Simulation summary

Calculations on an O atom (bonded to 1 Ga and 3 Zn; 3.14 Å from the defect) at an O vacancy (charge 0; the missing O was bonded to 1 Ga and 3 Zn; nearest metals Zn at 1.6 Å, Ga at 1.6 Å, Zn at 2.4 Å, Zn at 2.4 Å and Ga at 3.2 Å) in amorphous oxide of Ga and Zn in the atomic ratio 1:5 with r²SCAN (remark: such values missed their lab check; a learned potential made the glass) yield a ¹⁷O quadrupolar coupling constant C_Q of 3.85 MHz and a ηQ of 0.52.
With LAK on r2SCAN geometries, we obtain for an O atom (bonded to 3 In and 1 Zn at 1.98 to 2.25 Å) in amorphous phase of In-Ga-Zn-O with 10:1:1 cation stoichiometry (undefected host, quenched structure no. 5) (remark: such values missed their lab check; a learned potential made the glass) a ¹⁷O quadrupolar coupling constant C_Q of -2.48 MHz.
With LAK on r2SCAN geometries, we obtain for an O atom (bonded to 2 Ga and 1 Zn; 2.76 Å from the defect) at interstitial H (charge -1; as H on metal; nearest metals Zn at 1.6 Å, Ga at 1.8 Å, Ga at 2.7 Å, Ga at 2.8 Å and Ga at 2.8 Å) in amorphous oxide of Ga and Zn in the atomic ratio 5:1 (remark: such values missed their lab check; a learned potential made the glass; usually not the lowest form at this charge) a ¹⁷O quadrupolar coupling constant C_Q of 3.94 MHz.
Calculations on an O atom (bonded to 1 In and 2 Ga at 1.83 to 2.14 Å) in amorphous oxide of In and Ga in the atomic ratio 1:5 (undefected host, quenched structure no. 4) with r2SCAN with semicore states (remark: such values missed their lab check; a learned potential made the glass) yield a ¹⁷O quadrupolar coupling constant C_Q of 3.97 MHz.
With HSE06 on r2SCAN geometries, we obtain for an O atom (bonded to 2 In and 1 Ga; 3.40 Å from the defect) at interstitial H (charge +1; as a hydroxyl; nearest metals In at 2.5 Å, In at 2.6 Å, In at 2.8 Å, Ga at 2.8 Å and In at 3.1 Å) in amorphous oxide of In and Ga in the atomic ratio 2:1 (remark: such values missed their lab check; a learned potential made the glass) a ¹⁷O quadrupolar coupling constant C_Q of 5.10 MHz.
Calculations on an O atom (bonded to 3 Ga at 1.81 to 2.13 Å) in amorphous oxide of Ga and Zn in the atomic ratio 2:1 (undefected host, quenched structure no. 7) with r2SCAN with semicore states (remark: such values missed their lab check; a learned potential made the glass; the sign means little, as η is near 1) yield a ¹⁷O quadrupolar coupling constant C_Q of -3.92 MHz.
With HSE06 on r2SCAN geometries, we obtain for an O atom (bonded to 3 In; 2.99 Å from the defect) at an O vacancy holding one H (charge +1; as H on metal; the missing O was bonded to 3 In; nearest metals In at 2.1 Å, In at 2.3 Å, In at 2.5 Å, In at 3.1 Å and In at 3.2 Å) in amorphous phase of In-Ga-Zn-O with 4:1:1 cation stoichiometry (remark: such values missed their lab check; a learned potential made the glass) a ¹⁷O quadrupolar coupling constant C_Q of 4.51 MHz.
Calculations on an O atom (bonded to 2 In and 1 Zn at 1.92 to 2.12 Å) in amorphous In-Zn oxide (In:Zn = 5:1) (defect-free, quenched sample 5) with r2SCAN with semicore states (remark: such values missed their lab check; a learned potential made the glass) yield a ¹⁷O quadrupolar coupling constant C_Q of 3.83 MHz.